Computed values

At the r2SCAN with the RPA's correction level, MgPt3 (space group Pm-3m) shows an average vacancy-set energy with RPA correction of 1.71 eV.

At the r2SCAN with the RPA's correction level, LiMgPt2 (space group Fm-3m) shows an average vacancy-set energy with RPA correction of 1.31 eV.

According to r2SCAN with the RPA's correction, Na7Li (space group Fm-3m) has an average vacancy-set energy with RPA correction of 0.57 eV.

At the r2SCAN with the RPA's correction level, HfAu3 (space group I4/mmm) shows an average vacancy-set energy with RPA correction of 1.32 eV.

At the r2SCAN with the RPA's correction level, α-ZrSi (space group Pnma) shows an average vacancy-set energy with RPA correction of 2.58 eV.

At the r2SCAN with the RPA's correction level, ScHfSi2 (space group Amm2) shows an average vacancy-set energy with RPA correction of 2.17 eV.

According to r2SCAN with the RPA's correction, HfPd3 (space group I4/mmm) has an average vacancy-set energy with RPA correction of 2.02 eV.

According to r2SCAN with the RPA's correction, Ti2Mo2Ru (space group R-3m) has an average vacancy-set energy with RPA correction of 3.35 eV.

At the r2SCAN with the RPA's correction level, NbRh3 (space group Pm-3m) shows an average vacancy-set energy with RPA correction of 2.92 eV.

According to r2SCAN with the RPA's correction, L12 TiIr3 has an average vacancy-set energy with RPA correction of 3.28 eV.

At the r2SCAN with the RPA's correction level, Fe3Si (space group Pm-3m) shows an average vacancy-set energy with RPA correction of 1.72 eV.

According to r2SCAN with the RPA's correction, Pt5AlSi (space group P4/mmm) has an average vacancy-set energy with RPA correction of 1.42 eV.

According to r2SCAN with the RPA's correction, L1₂-ordered Pt3Ag has an average vacancy-set energy with RPA correction of 1.25 eV.

According to r2SCAN with the RPA's correction, NiRuAl2 (space group Fm-3m) has an average vacancy-set energy with RPA correction of 1.13 eV.

At the r2SCAN with the RPA's correction level, NiRu2Al3 (space group P-3m1) shows an average vacancy-set energy with RPA correction of 2.12 eV.

According to r2SCAN with the RPA's correction, NbAu2 (space group I4/mmm) has an average vacancy-set energy with RPA correction of 1.87 eV.

According to r2SCAN with the RPA's correction, Co3NiSi8 (space group Pm-3m) has an average vacancy-set energy with RPA correction of 1.74 eV.

According to r2SCAN with the RPA's correction, CuAu2 (space group I4/mmm) has an average vacancy-set energy with RPA correction of 1.02 eV.